First-principles data

Task: estimate the HSE06@PBE result for CdSnO2 (space group P21/m) (at 9 GPa).
Answer: computed bandgap 0.6 eV

Task: estimate the rev-vdW-DF2 result for Pb2Si4C3Ge3 (space group P3m1).
Answer: cell length a 3.415 Å, cell length c 21.59 Å, density 5.943 g/cc and mean NN distance 2.156 Å

Task: estimate the DFT (LDA) result for SnZnSSe (space group P4/mmm) (in the unit cell of PbZnSSe).
Answer: computed bandgap 0.0 eV

Q: What does DFT-PBE give for InAlNSb (space group R3m)?
A: The cell length a is 3.944 Å, the cell length c is 19.84 Å, the density is 5.173 g/cc and the mean NN distance is 2.175 Å.